Computed values

- BPSG with an atomic ratio B:P:Si = 3:2:14 (modeled as Si₂₈B₆P₄O₇₅), reaction P=O + H2 → P(H)-OH of one molecule with one P=O bond, representative site with d(P=O) = 1.45 Å, nearest-neighbour O at 1.45, 1.57, 1.57 and 1.58 Å from the attacked P, =O atom bound to 1 P: r²SCAN+rVV10 (remark: this method missed its lab check on reaction energies; the glass is a bond-switching model) ΔrG at 25 °C and gas partial pressures of 1 bar each 1.30 eV, ΔrG at 400 °C and gas partial pressures of 1 bar each 1.81 eV, ΔrG at 900 °C and gas partial pressures of 1 bar each 2.49 eV
- PSG with a 1:8 P:Si atomic ratio (modeled as Si₃₂P₄O₇₄), reaction Si-O + CH3OH → Si-OCH3 + H-O of one molecule with one Si-O bond, for one representative 1.61 Å Si–O bond, attacked Si coordinated by 4 O, leaving O by 2 Si, Si–O–Si angle 162°: r²SCAN+rVV10 (remark: this method missed its lab check on reaction energies; the glass is a bond-switching model) ΔrG at 25 °C and gas partial pressures of 1 bar each 1.16 eV, ΔrG at 400 °C and gas partial pressures of 1 bar each 1.83 eV, ΔrG at 900 °C and gas partial pressures of 1 bar each 2.67 eV